DFT results

We ran r2SCAN+rVV10 on the reaction O-H* + Ru(EtCp)2 → O-Ru(EtCp)* + EtCpH (Ru(EtCp)2 = bis(ethylcyclopentadienyl)ruthenium) on aminated monoclinic HfO2(001), with 3.8 bridging NH2 and 3.8 bridging OH per nm² (1.06 nm² cell) (remark: not checked against measurements; the slab has a lower form) and found that its reaction energy (from the separated reactants to the adsorbed products) is 0.56 eV, its reaction energy (from the separated reactants to the separated products) is 1.53 eV and its desorption energy of the gaseous product is 0.97 eV.

We ran transition-state theory on HSE06-D3(BJ)//r2SCAN+rVV10 on the reaction [C6H5N]H* + Hf(NMe2)4 → [C6H5N]Hf(NMe2)3* + HNMe2 (Hf(NMe2)4 = tetrakis(dimethylamido)hafnium) at a full inhibitor layer of aniline (bound by aniline → C6H6N* + H*; 1.4 per nm²) on dehydrated amorphous SiO$_{2}$ with 1.4 free OH groups per nm² and strained, exposed Si atoms (cell footprint 1.45 nm², gas pressure set to 10 Pa) (remark: not checked against measurements; a higher saddle may lie on the way; an unconfirmed saddle; one patch of a glass that a learned potential made; the slab has a lower form; with estimated vibrations) and found that its log10 of the rate constant of the reaction from the adsorbed state in s⁻¹ (250 °C) is -1.2.

We ran optB88-vdW//r2SCAN+rVV10 on the reaction Co(CO)3(NO) → Co(CO)2(NO)* + CO* at a full inhibitor layer of (dimethylamino)trimethylsilane (bound by SiMe3(NMe2) → SiC5H14N* + ½ H2; 1.9 per nm²) on bare (0001) face of ruthenium (simulation cell cross-section 1.57 nm²) (remark: not checked against measurements; the inhibitors move aside, over an unknown barrier; the top may be a constrained point on the way into the layer) and found that its transition-state energy (relative to the separated reactants) is -0.02 eV and its shift of the transition-state energy by the inhibitor (inhibited less uninhibited surface, each at its best site) is 3.26 eV.

When the reaction C2H5S* + H2O → EtSH + OH* at a full inhibitor layer of ethanethiol (bound by EtSH → C2H5S* + ½ H2; 6.1 per nm²) on bare (110) face of tungsten (simulation cell cross-section 1.48 nm²) is calculated with rev-vdW-DF2//r2SCAN+rVV10 (remark: r2SCAN+rVV10 missed its lab check on layers' densities and losses), the activation barrier (from the adsorbed state) is 0.52 eV, the transition-state energy (relative to the separated reactants) is 0.42 eV, the reaction energy (from the separated reactants to the adsorbed products) is 0.23 eV, the reaction energy (from the separated reactants to the separated products) is 1.46 eV and the desorption energy of the gaseous product is 1.23 eV.

When the reaction Ru(PhEt)(Et-chd) → Ru(Et-chd)* + PhEt* (Ru(PhEt)(Et-chd) = (1-ethyl-1,4-cyclohexadiene)(ethylbenzene)ruthenium) at a full inhibitor layer of aniline (bound by aniline → C6H6N* + ½ H2; 5.4 per nm²) on bare Cu(111) (1.48 nm² cell) is calculated with rev-vdW-DF2//r2SCAN+rVV10 (remark: not checked against measurements; a higher saddle may lie on the way; a surface atom is drawn up, over an unknown barrier; from a constrained structure, not a true saddle), the transition-state energy (relative to the separated reactants) is 2.23 eV, the activation barrier (from the adsorbed state) is 2.86 eV and the shift of the transition-state energy by the inhibitor (inhibited less uninhibited surface, each at its best site) is 2.26 eV.

We ran transition-state theory on optB88-vdW//r2SCAN+rVV10 on the reaction [C4H7O2]* + Ru(EtCp)2 → EtCp* + [C4H7O2]Ru(EtCp)* (Ru(EtCp)2 = bis(ethylcyclopentadienyl)ruthenium) at a full inhibitor layer of butanoic acid (bound by nPrCOOH → C4H7O2* + ½ H2; 5.6 per nm²) on bare (100) face of TiN (cell footprint 1.78 nm², gas pressure set to 10 Pa) (remark: not checked against measurements; from a constrained structure, not a true saddle; the final products' energy is unknown; with estimated vibrations) and found that its log10 of the net rate per site in s⁻¹, ignoring competing reactions (150 °C) is -87.7, its log10 of the net rate per site in s⁻¹, ignoring competing reactions (250 °C) is -71.1 and its log10 of the net rate per site in s⁻¹, ignoring competing reactions (350 °C) is -59.8.

We ran transition-state theory on ωB97M-V//r2SCAN+rVV10 on the reaction Zr(NMe2)4 → Zr(NMe2)3* + NMe2* (Zr(NMe2)4 = tetrakis(dimethylamido)zirconium) at a full inhibitor layer of aniline (bound by aniline + OH* → C6H6N* + H2O; 2.3 per nm²), less one molecule per cell, on hydroxylated monoclinic ZrO2(-111), with 4.5 bridging OH per nm² (1.33 nm² cell, gas at 10 Pa) (remark: not checked against measurements; other bonds change too; the product can fall back, so it assumes a further step that takes 1 s; with estimated vibrations) and found that its log10 of the net rate per site in s⁻¹, ignoring competing reactions (150 °C) is 2.7, its log10 of the net rate per site in s⁻¹, ignoring competing reactions (250 °C) is 2.7 and its log10 of the net rate per site in s⁻¹, ignoring competing reactions (350 °C) is 0.3.